full-Heusler CrCo2Ga, Zn_Ga, 1 in every 8 substituted / DFT-r2SCAN / DOS spin polarization near E_F 50.81 % / total spin magnetic moment of the cell 24.21 Bohr magnetons / maximum site-projected spin moment 1.651 Bohr magnetons
Mg2Pd3Si (space group R-3m) / DFT-r2SCAN / cell length a 5.426 Å / unit-cell edge length c 11.27 Å
PtHg (space group P4/mmm), (110) surface, d_slab = 12.6 Å / WC (remark: doubtful: it includes the strain energy of another functional's geometry) / surface energy γ 1.70 J/m²
Mg2NbPd3 (space group P4/mmm), (110) surface, d_slab = 10.3 Å / DFT-PBEsol / surface energy γ 1.62 J/m²
In2BP3 (space group I-4m2) / MACE-MPA-0 (machine-learned potential) / compression modulus 73 GPa
NaBaAgSnSe4 (space group I-4) / optB88-vdW (remark: doubtful: it includes the strain energy of another functional's geometry) / enthalpy of formation -0.95 eV per atom
TaNb4Se2S2 (space group C2/m), Br_S, 1 in every 6 substituted / SOGGA / density of states N(E) averaged over approximately E_F ± 0.4 eV 0.519 states/eV per atom
BaSr2CrF8 (space group P-1), Ba_Sr (q = 0), 36-atom supercell / PBEsol+U / total spin magnetic moment of the cell 12 Bohr magnetons / maximum site-projected spin moment 3.815 Bohr magnetons
VPd2NiGe2 (space group P21/m), (100) surface, d_slab = 6.2 Å / DFT-HSE06 / WF 4.65 eV
Y3Cu2Zn4 (space group C2/m) / PET-MAD-S 1.6 (machine-learned potential) / enthalpy of formation -0.39 eV per atom
Cu2ZnSiS3Te (space group Cm) / DFT-HSE06 / cell length a 7.749 Å / lattice parameter b 7.565 Å / unit-cell edge length c 6.648 Å / volumetric mass density 4.601 g/cm³ / mean NN distance 2.259 Å / ∠(a, c) of the conventional cell 124.6 °
Ni2CuIn (space group I-4m2), (100) surface, d_slab = 3.7 Å / DFT-r2SCAN / computed VBM–CBM gap 0.00 eV